DFT results

With r2SCAN, we obtain for ordered AlP0.5Sb0.5 in No. 26 (uniaxial strain ∥ [001]: -1.2%) an atomic volume of 24 Å3/atom.
With MS-B86bl, we obtain for TaTi2N3 in No. 71 an atomic volume of 10 Å3/atom.
Calculations on ordered SrCd2Al0.5In0.5Si in No. 5 with HSE12 yield an atomic volume of 24 Å3/atom.
With vdW-DF3-opt2, we obtain for Al6P2AsSb3 in No. 156 ((11-20) plane strained biaxially by +1.5%) an atomic volume of 26 Å3/atom.